Simulation summary

formula; space group; system; theory; electron effective mass [m0]; experimental value
Cu₂O; Pn3̄m; +2% uniaxial strain along [110], other dimensions held; DFT-LDA; 0.90; unstrained Cu2O (cuprite, Pn-3m): electron mass = 0.99 m_e (polaron mass, uncorrected)
InGaSe₂; P6̄m2; -; PBE+D3(BJ); 0.08; -